Calculated properties

ordered AlSb0.25As0.75 [P-43m] by r²SCAN+rVV10 => Debye-averaged speed of sound 3.57 km s⁻¹, highest acoustic velocity v_max over all propagation directions 6.02 km s⁻¹, lowest elastic wave velocity along any direction 2.67 km s⁻¹, polycrystalline acoustic impedance 22.1 MRayl, minimum lattice thermal conductivity at 300 K (Cahill model) 0.73 W m-1 K-1
Zr3Ge [P42/n] by r2SCAN (remark: metallic, and in good metals electrons carry most of the heat) => Debye-averaged speed of sound 3.22 km s⁻¹, highest acoustic velocity v_max over all propagation directions 5.51 km s⁻¹, lowest elastic wave velocity along any direction 2.71 km s⁻¹, polycrystalline acoustic impedance 36.1 MRayl, minimum lattice thermal conductivity at 300 K (Cahill model) 0.74 W m-1 K-1
CuSbF6 [Fm-3m] by r2SCAN => Debye-averaged speed of sound 2.28 km s⁻¹, highest acoustic velocity v_max over all propagation directions 5.23 km s⁻¹, lowest elastic wave velocity along any direction 1.64 km s⁻¹, polycrystalline acoustic impedance 17.8 MRayl, minimum lattice thermal conductivity at 300 K (Cahill model) 0.70 W m-1 K-1
Ta8Ti7ScC16 [P-1] by r2SCAN (remark: metallic, and in good metals electrons carry most of the heat) => Debye-averaged speed of sound 5.25 km s⁻¹, highest acoustic velocity v_max over all propagation directions 7.95 km s⁻¹, lowest elastic wave velocity along any direction 4.61 km s⁻¹, polycrystalline acoustic impedance 75.5 MRayl, minimum lattice thermal conductivity at 300 K (Cahill model) 1.48 W m-1 K-1
Zn3Sr2As2O2 [I4/mmm] by r2SCAN => Debye-averaged speed of sound 3.11 km s⁻¹, highest acoustic velocity v_max over all propagation directions 5.48 km s⁻¹, lowest elastic wave velocity along any direction 2.64 km s⁻¹, polycrystalline acoustic impedance 28.2 MRayl, minimum lattice thermal conductivity at 300 K (Cahill model) 0.79 W m-1 K-1